{"compound": "galena (PbS)", "space_group": "Fm-3m", "system": "Br substituting for S, 1 in 16", "method": "rev-vdW-DF2", "remark": "doubtful", "substitution energy [eV]": 0.16}
{"compound": "TiTaAl₄", "space_group": "Amm2", "system": "scandium at the tantalum position, 1 of 6 replaced", "method": "PET-MAD-S 1.6 (machine-learned potential)", "substitution energy [eV]": -0.44}
{"compound": "PdSe₂", "space_group": "Pa3̄", "system": "arsenic at the selenium position, 1 of 16 replaced", "method": "GGA-PBE", "substitution energy [eV]": -0.27}
{"compound": "InN", "system": "oxygen at the nitrogen position, 1 of 18 replaced", "method": "GGA-PBEsol", "substitution energy [eV]": -2.44}